Calculated properties

HSE06 hybrid DFT run on wurtzite AlN (P63mc, #186), La(Al) center finished: maximum stable charge state, q_max = 1 e, minimum stable charge q_min = 0.00 e
HSE06 hybrid DFT run on diamond-cubic Ge, C(i) center (remark: a lower state may be missing; this method missed its lab check) finished: maximum stable charge state, q_max = 1 e, minimum stable charge q_min = -1 e
r2SCAN with HSE06 band edges run on rhombohedral AlF3, C(F) center (remark: a further charge may be stable) finished: maximum stable charge state, q_max = 3 e
r2SCAN+rVV10 with HSE06 band edges run on wurtzite CdS, Ge(Cd) center (remark: a further charge may be stable) finished: maximum stable charge state, q_max = 2 e, minimum stable charge q_min = 0.00 e
DD-RSH-CAM run on ZrO2 (Pca21), Ru on Zr's site (remark: the carriers may be the host's own; a charge may not be stable) finished: maximum stable charge state, q_max = 4 e
r2SCAN+rVV10 with HSE06 band edges run on 2H-WSe2 (P63/mmc, #194), Mg(W) center finished: maximum stable charge state, q_max = 0.00 e, minimum stable charge q_min = -2 e
DD-RSH-CAM run on Si2ON2 (Cmc21), interstitial H (remark: a lower state may be missing; this method missed its lab check) finished: maximum stable charge state, q_max = 1 e, minimum stable charge q_min = -1 e
r2SCAN with HSE06 band edges run on C-type Dy2O3, Mg(Dy) center, on the 8a site with 6 O neighbours at a mean 2.28 Å (remark: a further charge may be stable; this method missed its lab check) finished: maximum stable charge state, q_max = 1 e, minimum stable charge q_min = -1 e
HSE06 hybrid DFT run on alpha-Al2O3 (R-3c, #167), C(O) center (remark: a further charge may be stable) finished: maximum stable charge state, q_max = 4 e, minimum stable charge q_min = -2 e
r2SCAN with HSE06 band edges run on HfSiO4 (I41/amd), As on O's site (remark: a further charge may be stable; this method missed its lab check) finished: maximum stable charge state, q_max = 5 e, minimum stable charge q_min = -1 e
r2SCAN with HSE06 band edges run on 4H-SiC (P63mc, #186), Cr(C) center, on the 2a site with 4 Si neighbours at a mean 1.89 Å (remark: a charge may not be stable; this method missed its lab check) finished: maximum stable charge state, q_max = 3 e
HSE06 hybrid DFT run on zinc-blende GaSb (F-43m, #216), W(Ga) center finished: maximum stable charge state, q_max = 1 e
HSE06 hybrid DFT run on tetragonal BaTiO3 (P4mm, #99), Zr(Ba) center (remark: the perfect host is probably unstable at 0 K; a further charge may be stable) finished: maximum stable charge state, q_max = 2 e, minimum stable charge q_min = 0.00 e
DD-RSH-CAM run on α-GeTe (R3m), Sn on Te's site (remark: this method missed its lab check) finished: maximum stable charge state, q_max = 0.00 e, minimum stable charge q_min = -2 e
r2SCAN with HSE06 band edges run on ferroelectric orthorhombic HfO2, Ar(i) center (remark: the carriers may be the host's own; a lower state may be missing; a charge may not be stable) finished: maximum stable charge state, q_max = 4 e
r2SCAN with HSE06 band edges run on B-Nb2O5 (C2/c), interstitial Cl (remark: a lower state may be missing; a further charge may be stable) finished: maximum stable charge state, q_max = 5 e, minimum stable charge q_min = -1 e
DD-RSH-CAM run on α-GeSe (Pnma), interstitial Ni (remark: a lower state may be missing; a further charge may be stable; this method missed its lab check) finished: maximum stable charge state, q_max = 2 e, minimum stable charge q_min = 0.00 e
HSE06 hybrid DFT run on ordered Ge0.25Si0.75 (P-4m2, #115), Sr(Ge) center, an ordered alloy (remark: this method missed its lab check) finished: maximum stable charge state, q_max = 1 e
HSE06 hybrid DFT run on 2H-MoS2 (P63/mmc, #194), F(i) center (remark: a lower state may be missing; this method missed its lab check) finished: maximum stable charge state, q_max = 1 e, minimum stable charge q_min = -1 e
HSE06 hybrid DFT run on α-GaN, La(Ga) center (remark: a charge may not be stable) finished: maximum stable charge state, q_max = 1 e, minimum stable charge q_min = 0.00 e
r2SCAN with HSE06 band edges run on rutile SnO2 (P42/mnm, #136), Zn(Sn) center finished: maximum stable charge state, q_max = 1 e, minimum stable charge q_min = -2 e
HSE06 hybrid DFT run on zinc-blende ZnSe (F-43m, #216), C(Se) center (remark: a further charge may be stable) finished: maximum stable charge state, q_max = 0.00 e, minimum stable charge q_min = -2 e
r2SCAN with HSE06 band edges run on Cu2O (Pn-3m), Zn on Cu's site (remark: a further charge may be stable; this method missed its lab check) finished: maximum stable charge state, q_max = 1 e, minimum stable charge q_min = 0.00 e
HSE06 hybrid DFT run on MgO (Fm-3m), As on Mg's site finished: maximum stable charge state, q_max = 3 e, minimum stable charge q_min = -3 e
DD-RSH-CAM run on B3 AlSb, Mo(Al) center finished: maximum stable charge state, q_max = 1 e
HSE06 hybrid DFT run on ordered Ga0.125Al0.875N (Cm, #8), Si(i) center, an ordered alloy (remark: a lower state may be missing; this method missed its lab check) finished: maximum stable charge state, q_max = 4 e, minimum stable charge q_min = -2 e
r2SCAN with HSE06 band edges run on zircon-type ZrSiO4, Y(Zr) center (remark: a further charge may be stable; this method missed its lab check) finished: maximum stable charge state, q_max = 0.00 e, minimum stable charge q_min = -1 e
r2SCAN with HSE06 band edges run on ferroelectric LiNbO3 (R3c, #161), As(Nb) center (remark: the carriers may be the host's own; a charge may not be stable) finished: maximum stable charge state, q_max = 4 e
DD-RSH-CAM run on HfZrO4 (Cmmm), Au on Zr's site (remark: a further charge may be stable) finished: maximum stable charge state, q_max = 1 e, minimum stable charge q_min = -3 e
DD-RSH-CAM run on diamond cubic Si (Fd-3m, #227), Co(i) center (remark: a lower state may be missing; this method missed its lab check) finished: maximum stable charge state, q_max = 1 e, minimum stable charge q_min = 0.00 e
r2SCAN with HSE06 band edges run on anosovite-type Ta3N5, Sn(Ta) center, on the 8f site with 6 N neighbours at a mean 2.09 Å (remark: this method missed its lab check) finished: maximum stable charge state, q_max = 3 e, minimum stable charge q_min = -1 e
DD-RSH-CAM run on B3 AlP, H(i) center (remark: this method missed its lab check) finished: maximum stable charge state, q_max = 1 e, minimum stable charge q_min = -1 e